DFT results

r2SCAN meta-GGA gives Cs2BiF5 [Cmcm, no. 63] a crystallographic density Dx of 5.39 g/cm3, an E_hull (compound itself excluded from the hull) of -2 meV/atom and an atomization energy per atom of 3.82 eV/atom.
r²SCAN+rVV10 gives BaAuAl [P6_3/mmc, no. 194] a crystallographic density Dx of 6.91 g/cm3, an E_hull (compound itself excluded from the hull) of 127 meV/atom, an atomization energy per atom of 3.81 eV/atom and a DOS at the Fermi level of 0.79 per eV per atom.
r2SCAN meta-GGA gives BaAcAl6 [Amm2, no. 38] a crystallographic density Dx of 4.33 g/cm3, an E_hull (compound itself excluded from the hull) of 16 meV/atom, an atomization energy per atom of 3.72 eV/atom and a DOS at the Fermi level of 0.48 per eV per atom.
r2SCAN meta-GGA predicts that TlVO3·H2O [P2_1, no. 4] has a crystallographic density Dx of 4.71 g/cm3 and an atomization energy per atom of 4.53 eV/atom.
r2SCAN meta-GGA predicts that TlBi [Pm-3m, no. 221] has a crystallographic density Dx of 11.13 g/cm3, an E_hull (compound itself excluded from the hull) of 145 meV/atom, an atomization energy per atom of 2.06 eV/atom and a DOS at the Fermi level of 0.58 per eV per atom.
r2SCAN meta-GGA predicts that Tb2PtAl6Si4 [R-3m, no. 166] has a crystallographic density Dx of 5.18 g/cm3, an E_hull (compound itself excluded from the hull) of -18 meV/atom and a DOS at the Fermi level of 0.21 per eV per atom.
r²SCAN+rVV10 predicts that YBiO4 [P4/nbm] has a crystallographic density Dx of 7.72 g/cm3 and an atomization energy per atom of 5.33 eV/atom.
r2SCAN meta-GGA predicts that TbAl3 [Pm-3m, no. 221] has a crystallographic density Dx of 5.21 g/cm3, an E_hull (compound itself excluded from the hull) of 32 meV/atom and a DOS at the Fermi level of 0.28 per eV per atom. In the lab, TbAl3 (hexagonal) shows a density of 5.124 g/cm³ (X-ray density).
r2SCAN meta-GGA gives Ti4Ta2Ga2C5 [P-3m1, no. 164] a crystallographic density Dx of 7.85 g/cm3, an E_hull (compound itself excluded from the hull) of 27 meV/atom, an atomization energy per atom of 6.85 eV/atom and a DOS at the Fermi level of 0.37 per eV per atom.
r²SCAN+rVV10 gives LaBS3 [Pna21] a crystallographic density Dx of 3.91 g/cm3, an E_hull (compound itself excluded from the hull) of -61 meV/atom and an atomization energy per atom of 5.52 eV/atom.
r²SCAN+rVV10 gives UMoO6 [P-1, no. 2] a crystallographic density Dx of 6.19 g/cm3, an E_hull (compound itself excluded from the hull) of 31 meV/atom and an atomization energy per atom of 6.28 eV/atom.
optB86b-vdW predicts that 2H-NbSe2 has a crystallographic density Dx of 6.45 g/cm3, an E_hull (compound itself excluded from the hull) of -35 meV/atom and a DOS at the Fermi level of 0.95 per eV per atom. Experiment gives it a density of 6.3 g/cm³ (hexagonal, 298 K).
r2SCAN meta-GGA predicts that CeRuSn [Pnma] has a crystallographic density Dx of 8.88 g/cm3, an E_hull (compound itself excluded from the hull) of 125 meV/atom, an atomization energy per atom of 5.09 eV/atom and a DOS at the Fermi level of 0.97 per eV per atom.
r2SCAN meta-GGA gives Ba3Al2Si2 [Immm, no. 71] a crystallographic density Dx of 3.91 g/cm3, an E_hull (compound itself excluded from the hull) of -21 meV/atom, an atomization energy per atom of 3.69 eV/atom and a DOS at the Fermi level of 0.39 per eV per atom.
r2SCAN meta-GGA predicts that BaRu2Ge2 [I4/mmm] has a crystallographic density Dx of 7.56 g/cm3, an atomization energy per atom of 4.99 eV/atom and a DOS at the Fermi level of 0.37 per eV per atom.
r2SCAN meta-GGA predicts that BaNiAs [Pnma, no. 62] has a crystallographic density Dx of 6.13 g/cm3, an E_hull (compound itself excluded from the hull) of 9 meV/atom, an atomization energy per atom of 4.07 eV/atom and a DOS at the Fermi level of 0.65 per eV per atom.